Computed values

With rev-vdW-DF2, we obtain for Ru(C6H6)(chd) adsorbed on Al-terminated RuAl(100) precovered with 16.1 H per nm² (1.61 nm² cell, chd: 1,3-cyclohexadiene) (remark: this method missed its lab check on clean surfaces; it binds differently on the clean surface) a ΔΔE_ads vs. clean surface (positive = weaker binding) of -1.09 eV.
Calculations on Ir(C<sub>2</sub>H<sub>4</sub>)<sub>2</sub>(O2C5H7) adsorbed on CH<sub>3</sub>-precovered Ir(211) at 6.6 CH<sub>3</sub> nm⁻² (1.82 nm² cell, acac: acetylacetonate) with optB88-vdW//rev-vdW-DF2 (remark: the same calculation in rev-vdW-DF2 missed its lab check on clean surfaces; it may split as it lands; it binds differently on the clean surface) yield a ΔΔE_ads vs. clean surface (positive = weaker binding) of 2.08 eV.
Calculations on RhCl adsorbed on the Si-terminated (011) surface of MnP-type RhSi (axes b < a < c) with 3.8 Cl per nm² adsorbed beforehand (1.58 nm² cell) with r²SCAN+rVV10//rev-vdW-DF2 (remark: the same calculation in rev-vdW-DF2 missed its lab check on clean surfaces; an adsorbed state may be short-lived) yield a ΔΔE_ads vs. clean surface (positive = weaker binding) of -0.03 eV.
Calculations on Si<sub>3</sub>H<sub>8</sub> adsorbed on the Si-terminated Mo<sub>3</sub>Si(110) surface pre-covered by 5.9 I nm⁻² (1.35 nm² cell) with rev-vdW-DF2 (remark: this method missed its lab check on clean surfaces; it may split as it lands; it binds differently on the clean surface) yield a ΔΔE_ads vs. clean surface (positive = weaker binding) of 1.79 eV.
With optB88-vdW//rev-vdW-DF2, we obtain for MoO<sub>2</sub>Br<sub>2</sub>* on Si-precovered Mo(321), 5.4 Si nm⁻² (1.11 nm² cell) (remark: the same calculation in rev-vdW-DF2 missed its lab check on clean surfaces; it may split as it lands; an adsorbed state may be short-lived) a ΔΔE_ads vs. clean surface (positive = weaker binding) of 2.35 eV.
With optB88-vdW//rev-vdW-DF2, we obtain for SiHCl<sub>2</sub> on N(CH<sub>3</sub>)<sub>2</sub>-covered, Si-terminated TaSi<sub>2</sub>(10-12) (N(CH<sub>3</sub>)<sub>2</sub> coverage 3.9 nm⁻²) (1.53 nm² cell) (remark: the same calculation in rev-vdW-DF2 missed its lab check on clean surfaces; the layer rearranges into a higher form than its reference, and a lower one may exist; an adsorbed state may be short-lived) a ΔΔE_ads vs. clean surface (positive = weaker binding) of 0.67 eV.
Calculations on Ti(N(CH3)2)3Cp adsorbed on Si-terminated C54-TiSi2(111) precovered with 7.7 CH3 per nm² (1.82 nm² cell) with RPBE//rev-vdW-DF2 (remark: the same calculation in rev-vdW-DF2 missed its lab check on clean surfaces; it binds differently on the clean surface) yield a ΔΔE_ads vs. clean surface (positive = weaker binding) of 0.12 eV.
Calculations on RuO4 adsorbed on Ru(10-15) precovered with 8.9 CO per nm² (1.35 nm² cell) with optB88-vdW//rev-vdW-DF2 (remark: the same calculation in rev-vdW-DF2 missed its lab check on clean surfaces; the layer rearranges into a higher form than its reference, and a lower one may exist; it may split as it lands; the search may have missed a lower arrangement of the layer) yield a ΔΔE_ads vs. clean surface (positive = weaker binding) of 2.69 eV.
Calculations on Si<sub>3</sub>H<sub>8</sub> adsorbed on the Co/Si-terminated (100) surface of CoSi at an acetylacetonate precoverage of 2.6 nm⁻² (1.56 nm² cell, acac: acetylacetonate) with rev-vdW-DF2 (remark: this method missed its lab check on clean surfaces; an adsorbate has partly split; it may split as it lands; an adsorbed state may be short-lived; the clean surface's cell may differ in width) yield a ΔΔE_ads vs. clean surface (positive = weaker binding) of 2.01 eV.
Calculations on SiH<sub>3</sub> on the Si-terminated IrSi(011) surface (axes b < a < c) with a precoverage of 7.6 Si per nm² (1.57 nm² cell) with rev-vdW-DF2 (remark: this method missed its lab check on clean surfaces; an adsorbed state may be short-lived) yield a ΔΔE_ads vs. clean surface (positive = weaker binding) of 0.73 eV.
Calculations on Al(CH3)2 adsorbed on Al/Ni-terminated NiAl(110) precovered with 2.4 dmap per nm² (1.64 nm² cell, dmap: 1-dimethylamino-2-propoxide) with r²SCAN+rVV10//rev-vdW-DF2 (remark: the same calculation in rev-vdW-DF2 missed its lab check on clean surfaces; the layer rearranges into a higher form than its reference, and a lower one may exist; the layer has a lower arrangement that the search missed; the clean surface's cell may differ in width) yield a ΔΔE_ads vs. clean surface (positive = weaker binding) of 0.11 eV.
Calculations on the AlH(CH<sub>3</sub>) adsorbate on the IrAl(110) slab with mixed Al–Ir termination and a pre-existing adlayer of 7.8 CH<sub>3</sub> units per nm² (1.02 nm² cell) with r²SCAN+rVV10//rev-vdW-DF2 (remark: the same calculation in rev-vdW-DF2 missed its lab check on clean surfaces; the surface itself rearranges; the layer rearranges into a higher form than its reference, and a lower one may exist; a bond is so stretched that an adsorbate may be little more than its pieces) yield a ΔΔE_ads vs. clean surface (positive = weaker binding) of 1.96 eV.
Calculations on CH<sub>2</sub>OH/Rh(111) with 1.9 acac nm⁻² preadsorbed (1.57 nm² cell, acac: acetylacetonate) with optB88-vdW//rev-vdW-DF2 (remark: the same calculation in rev-vdW-DF2 missed its lab check on clean surfaces; the clean surface's cell may differ in width) yield a ΔΔE_ads vs. clean surface (positive = weaker binding) of -0.07 eV.
With optB88-vdW//rev-vdW-DF2, we obtain for Cu(dmap)2 adsorbed on Al-terminated θ-CuAl2(001) precovered with 1.6 dmap per nm² (1.83 nm² cell, dmap: 1-dimethylamino-2-propoxide) (remark: the same calculation in rev-vdW-DF2 missed its lab check on clean surfaces; the layer rearranges into a higher form than its reference, and a lower one may exist; a bond is so stretched that an adsorbate may be little more than its pieces; the clean surface was searched harder than the layer; it binds differently on the clean surface) a ΔΔE_ads vs. clean surface (positive = weaker binding) of 1.09 eV.
Calculations on SiH<sub>3</sub>SiHSiH<sub>3</sub> adsorbate on delta-Ni<sub>2</sub>Si(100) indexed with b < a < c, Ni termination, precovered with Si at 13.4 nm⁻² (1.05 nm² cell) with rev-vdW-DF2 (remark: this method missed its lab check on clean surfaces; the surface itself rearranges; a bond is so stretched that an adsorbate may be little more than its pieces; an adsorbed state may be short-lived; the clean surface was searched harder than the layer) yield a ΔΔE_ads vs. clean surface (positive = weaker binding) of 2.64 eV.
Calculations on NbF<sub>5</sub> on N(CH<sub>3</sub>)<sub>2</sub>-covered, Si-terminated NbSi<sub>2</sub>(10-12) (N(CH<sub>3</sub>)<sub>2</sub> coverage 3.3 nm⁻²) (1.53 nm² cell) with RPBE//rev-vdW-DF2 (remark: the same calculation in rev-vdW-DF2 missed its lab check on clean surfaces; the surface itself rearranges; an adsorbed state may be short-lived; a ligand has nearly left the adsorbed molecule; the search may have missed a lower arrangement of the layer) yield a ΔΔE_ads vs. clean surface (positive = weaker binding) of 0.20 eV.
With rev-vdW-DF2, we obtain for Ni(CH2CHCH2)Cp adsorbed on Si-terminated NiSi2(111) precovered with 5.2 CH2CHCH2 per nm² (1.15 nm² cell) (remark: this method missed its lab check on clean surfaces; the search may have missed a lower arrangement of the layer; it binds differently on the clean surface) a ΔΔE_ads vs. clean surface (positive = weaker binding) of 1.15 eV.
Calculations on SiHI<sub>2</sub> on Ni/Si-terminated NiSi(111) + 1.3 iPr-amd/nm² precoverage (1.54 nm² cell, iPr-amd: N,N'-diisopropylacetamidinate) with r²SCAN+rVV10//rev-vdW-DF2 (remark: the same calculation in rev-vdW-DF2 missed its lab check on clean surfaces; an adsorbed state may be short-lived; the clean surface's cell may differ in width) yield a ΔΔE_ads vs. clean surface (positive = weaker binding) of 0.15 eV.
Calculations on AlH3(N(CH3)3) adsorbed on Al/Sc-terminated Al3Sc(111) precovered with 5.2 I per nm² (1.16 nm² cell) with optB88-vdW//rev-vdW-DF2 (remark: the same calculation in rev-vdW-DF2 missed its lab check on clean surfaces; the layer rearranges into a higher form than its reference, and a lower one may exist; an adsorbed state may be short-lived; it may split as it lands) yield a ΔΔE_ads vs. clean surface (positive = weaker binding) of 0.30 eV.
Calculations on adsorbed SiH<sub>2</sub>I<sub>2</sub> on the mixed Ru/Si-terminated (110) surface of CsCl-type RuSi with a precoverage of 7.2 Cl atoms per nm² (0.97 nm² cell) with rev-vdW-DF2 (remark: this method missed its lab check on clean surfaces; the layer rearranges into a higher form than its reference, and a lower one may exist; an adsorbed state may be short-lived; it may split as it lands; it binds differently on the clean surface) yield a ΔΔE_ads vs. clean surface (positive = weaker binding) of 1.15 eV.